PBEsol predicts that AlZr₄ScN₂ (P6̄m2) has a theoretical band gap of 0.00 eV.
RPBE gives the (11-20) surface of TiNiSi4 (R-3m) (5.5 Å film) a WF of 4.37 eV.
WC gives zinc-blende tin monocarbide(1 1 0) (F4̄3m) (hydrogen-terminated film, 10.7 Å thick) a conduction band minimum below the vacuum level of 2.66 eV.
PBEsol gives wurtzite gallium monoarsenide(101̄0) (P6₃mc) (t_film = 6.9 Å) an ionization potential (IP) of 5.01 eV. As measured, GaAs (F-43m) has an ionisation energy of 5.5 eV (photoemission threshold).
r²SCAN+D3(BJ) predicts that Al₂B₂PN₃ (Fmm2) has an E_f of -0.70 eV per atom.
PBE+D3(BJ) gives GaInSe₂ (P3̄m1) a theoretical band gap of 0.40 eV.
rev-vdW-DF2 gives MnCdCl₄ (C2/m) a theoretical band gap of 1.78 eV.
PBEsol gives the (11-20) surface of CdMnSSe (R3m) (5.7 Å film) (remark: not the ground state) a magnetic moment of 1.01 μB per atom.
PET-MAD-S 1.6 (machine-learned potential) predicts that Rh₃Hf₃Si₂Ge (P6̄) has a mean atomic volume of 15.7 Å³ per atom.
PET-OMAD-S (machine-learned potential) gives GaRu₂P(1 0 0) (P2₁) (t_film = 14.3 Å) a surface energy of 2.23 J/m2.
r2SCAN predicts that the (101̄0) face of Ti (titanium) (P6/mmm) (t_film = 16.7 Å) has a theoretical band gap of 0.00 eV. Experiment gives bulk Ti (P63/mmc) a band gap of 0 eV (a metal, no gap).
PET-MAD-S 1.6+D3(BJ) (machine-learned potential) gives Ga₂Al₆P₇N (Cm) an E_f of -0.66 eV per atom.
r²SCAN0 gives SrPbTi2O6 (Pmm2) a theoretical max. energy gap near E_F of 4.394 eV and a theoretical energy gap between occupied and unoccupied states of 4.394 eV. In the lab, Pb0.5Sr0.5TiO3 (alloy) shows an optical gap of 3.55 eV (film).
r²SCAN+rVV10 gives Sb₈Se₅S₇ (Pm) a theoretical band gap of 1.07 eV.
MACE-MPA-0 (machine-learned potential) predicts that MoW₆ (R3̄) has a frequency of the lowest Γ-point optical mode (negative values denote imaginary frequencies) of 134.2 cm-1.
PBEsol predicts that TiNiSi2 (Pmmn) has a mean atomic volume of 13.0 Å³ per atom.
PBE gives Ni₃Ru(1 0 0) (Pmmn) (t_film = 6.2 Å) a WF of 4.85 eV.
MACE-MPA-0 (machine-learned potential) predicts that SrMgO2 (Pnma) has an E_f of -2.75 eV per atom.
PBEsol gives Sn₂Ni₃Sb₂ (C2/m) an a-axis lattice constant of 12.11 angstrom, a length of lattice vector b of 4.018 angstrom, a c lattice constant of 5.303 angstrom, a D_calc of 8.771 g/cc, a mean nearest-neighbor separation of 2.574 angstrom and a conventional-cell β of 105.3 °.
PBE0@PBE predicts that beta-trisilicon tetranitride(0001) (P6₃/m) (t_film = 5.9 Å) has an ionization potential (IP) of 7.42 eV.
PET-OMat-S (machine-learned potential) gives Ga₃In₂As₅ (C2) a Voigt–Reuss–Hill shear modulus of 30.92 GPa, a VRH Young's modulus of 77.92 GPa, a Hill-averaged Poisson ratio of 0.260, an empirical Vickers hardness estimate of 4.669 GPa, a longitudinal wave velocity of the polycrystalline aggregate of 4.285 km/s and a polycrystalline shear wave velocity of 2.440 km/s.
HSE06@PBE predicts that a freestanding sheet of Sb₄S₅Se (Cm) (1 layer thick) (remark: doubtful) has a conduction band minimum below the vacuum level of 4.65 eV.
PBE gives Al₃AsSb₂ (P4̄m2) an a-axis lattice constant of 4.293 angstrom and a c lattice constant of 18.17 angstrom.
SCAN gives a (110)-oriented film of GaP (gallium monophosphide) (with a thickness of about 8 Å) a conduction band minimum below the vacuum level of 4.18 eV.